- tetragonal Ag3TlGa2S6 (I-4): DFT (LDA) theoretical band gap E_g 0.2 eV